AsH3 adsorbed on bare Ru(0001), coverage 0.99 per nm², intact by rev-vdW-DF2 (remark: at best metastable, as a reacted form is lower in r2SCAN+rVV10) -> shortest As-Ru bond length between adsorbate and surface 2.44 Å